* Sr3HfTiO7 in I4mm: r2SCAN lattice constant a 4.018 Å, lattice constant c 20.58 Å, density 6.011 g/cm³, mean distance to the nearest neighbour 2.133 Å